Simulation summary

## wurtzite AlN [P6₃mc], Mg-vacancy pair (Mg_Al–V_N), charge +1, spin 1/2, about Cs symmetry, nucleus: Al with 4 N at 1.86 to 1.92 Å, 2.97 Å from the atom with the most spin, mean of 2 alike
PBEsol on HSE06 geometries results
²⁷Al quadrupolar coupling constant: -3.39 MHz
net spin within the atom's Voronoi cell: 0.004 electrons

## θ-Al2O3 [C2/m], Hf on Al's site next to Si on Al's site, charge +1, spin 1/2, on the Al site with 4 O at a mean 1.77 Å and the Al site with 6 O at a mean 1.93 Å, about Cs symmetry, nucleus: Al with 6 O at 1.81 to 2.00 Å, 3.05 Å from the atom with the most spin, mean of 2 alike
PBEsol on HSE06 geometries results
remark: this charge is never the stable one
²⁷Al quadrupolar coupling constant: -4.73 MHz
net spin within the atom's Voronoi cell: 0.012 electrons